We ran r2SCAN meta-GGA on a (100)-oriented tetragonal Pt4Ni3Ga surface (No. 139) (5.8 Å thick) (remark: doubtful) and found that its work function is 5.09 eV.

When a (100)-oriented monoclinic Pd2Zn3Al2 surface (No. 12) (8.7 Å thick) is calculated with BLYP, the work function is 4.20 eV.

We ran DFT-LDA on the (100) surface of Mg3ZnIn (C2/m) (10.0 Å film) and found that its work function is 3.72 eV.

We ran HSEsol on the (10-10) surface of Nb2GaN (P63/mmc) (10.8 Å film) and found that its work function is 4.12 eV.

We ran r2SCAN meta-GGA on a film, in (110) orientation, of Mg2Sc3Ni2 (~11 Å thick, indexed on the ordered crystal's axes, outermost Mg replaced by Cd) (remark: doubtful) and found that its work function is 3.82 eV.

We ran r²SCAN+rVV10 on an isolated sheet of rhombohedral MnGeTe3 (No. 148) (1 ML) and found that its work function is 5.11 eV.

We ran r2SCAN meta-GGA on a (110)-oriented tetragonal VW2GeSi5 surface (No. 107) (9.0 Å thick) and found that its work function is 4.28 eV.

We ran DFT (PBEsol) on a film, in (10-10) orientation, of MgLaCu2 (around 8 angstroms thick, outermost copper swapped out for cobalt) and found that its work function is 3.08 eV.

We ran DFT (PBEsol) on the (11-20) surface of Y2PtTe (R-3m) (4.1 Å film) and found that its work function is 3.56 eV.

When a film, in (001) orientation, of indium orthovanadate (around 7 angstroms thick, outermost oxygen swapped out for sulfur) is calculated with mTASK (remark: doubtful), the work function is 5.23 eV.

We ran BEEF-vdW on the (11-20) surface of Ba2ZnAl (R3m) (6.7 Å film) and found that its work function is 2.84 eV.

We ran r2SCAN meta-GGA on a film, in (110) orientation, of IrNiCuAl (around 8 angstroms thick, outermost aluminum swapped out for cobalt) and found that its work function is 4.96 eV.

When a film, in (110) orientation, of TiPt (around 8 angstroms thick, outermost platinum swapped out for palladium) is calculated with DFT (PBEsol), the work function is 4.20 eV.

We ran BEEF-vdW on a (010)-oriented monoclinic Au7Ag5 surface (No. 12) (8.6 Å thick) and found that its work function is 4.94 eV.

When a (100)-oriented beta-molybdenum monoboride surface (4.7 Å thick) is calculated with AM05, the work function is 4.00 eV.

We ran DFT (PBEsol) on a (110)-oriented orthorhombic Mg4Sn3 surface (No. 71) (7.9 Å thick) and found that its work function is 3.86 eV.

When a film, in (100) orientation, of TiTaSi (approximately 11 Å thick, indexed in the unit cell of the ordered structure) is calculated with r2SCAN meta-GGA, the work function is 4.09 eV.

We ran r²SCAN+SOC on a (100)-oriented orthorhombic Hf2IrSi2 surface (No. 71) (3.8 Å thick) and found that its work function is 4.40 eV.

We ran r²SCAN+SOC on a (10-10)-oriented hexagonal NbCu2 surface (No. 194) (12.5 Å thick) and found that its work function is 4.15 eV.

When the (100) surface of SrAg2GaS4 (I-42m) (16.8 Å film) is calculated with r2SCAN meta-GGA, the work function is 6.20 eV.

When a (001)-oriented orthorhombic MgScNi surface (No. 63) (7.5 Å thick) is calculated with HSE06 hybrid DFT, the work function is 3.61 eV.

We ran r²SCAN+SOC on a S-on-Te substitution (site 2 of 3) in a sheet of Ta2Te3 (1 in every 18 substituted) (remark: doubtful) and found that its work function is 4.84 eV.

When a (110)-oriented tetragonal La5PtZn4 surface (No. 123) (10.4 Å thick) is calculated with DFT (PBEsol), the work function is 2.90 eV.

When an isolated sheet of orthorhombic ZrSnSe4 (No. 31) (number of layers: 2) is calculated with r2SCAN meta-GGA, the work function is 6.15 eV.

When a (11-20)-oriented hexagonal LaZnSi surface (No. 194) (4.2 Å thick) is calculated with BLYP, the work function is 2.39 eV.

When a film, in (11-20) orientation, of Ca2Mg2Cu (~8 Å thick, indexed on the ordered crystal's axes, outermost Ca replaced by Ba) is calculated with HSE06 hybrid DFT, the work function is 2.75 eV.

When a (001)-oriented monoclinic VNiGe surface (No. 11) (6.7 Å thick) is calculated with TM, the work function is 4.60 eV.

When a (110)-oriented tetragonal FeNiCu2 surface (No. 99) (3.5 Å thick) is calculated with DFT-LDA, the work function is 4.84 eV.

We ran DFT (PBEsol) on a (100)-oriented tetragonal LaPdGeN surface (No. 129) (5.9 Å thick) and found that its work function is 3.12 eV.

We ran DFT-LDA on a (11-20)-oriented rhombohedral MgB surface (No. 166) (7.8 Å thick) and found that its work function is 4.15 eV.

In experiments on Ni2Si (Pnma), the work function is 4.9 eV. When the (10-10) surface of Ni2Si (P-62m) (11.1 Å film) is calculated with r²SCAN+rVV10, the work function is 5.07 eV.

When the (10-10) surface of Au5Ag (P-62m) (4.3 Å film) is calculated with DFT (PBEsol) (remark: doubtful), the work function is 5.36 eV.